Simulation summary

Formula; Method; Remark; Energy change on exchange with a surface atom [eV]
single cobalt adatom on Cu(100) whose surface layer is a quarter Al; r2SCAN+rVV10; the added element's arrangement is assumed; -0.210
individual molybdenum adatom on a two-monolayer pseudomorphic silver film on W(110); r2SCAN+rVV10; "a lower site may have been missed; the added element's arrangement is assumed"; -0.521
a single Rh adatom on Rh(111) with Bi in a quarter of its top layer; GGA-PBEsol; the added element's arrangement is assumed; -1.599
single copper adatom on Ru(0001) whose surface layer is a quarter Pb; GGA-PBEsol; the added element's arrangement is assumed; -0.692